Computed values

Within HSE06 on r²SCAN geometries, an O atom (bonded to 2 In and 1 Ga; 3.79 Å from the defect) at an O vacancy (charge +2; the missing O was bonded to 2 In and 1 Zn; nearest metals In at 1.9 Å, In at 2.3 Å, Zn at 2.4 Å, Ga at 3.4 Å and Ga at 3.5 Å) in amorphous-phase InGaZnO4 (remark: such values missed their lab check; a learned potential made the glass; includes a lasting rearrangement of the glass) is found to have a ¹⁷O C_Q of 6.46 MHz.